{"compound": "CuAlO2 (copper aluminum oxide)", "space_group": "R-3m", "method": "WC", "heat of formation [eV per atom]": -1.84}